{"compound": "Co2Ni3", "space_group": "No. 139", "method": "DFT-r2SCAN", "lattice constant a [Å]": 2.439, "lattice constant c [Å]": 17.78, "density [g/cm³]": 9.228, "mean distance to the nearest neighbour [Å]": 2.439, "shortest distance between two atoms [Å]": 2.439, "experiment": "Co0.4Ni0.6 (alloy, Fm-3m): density 9 g/cm³ (film, electrodeposited)"}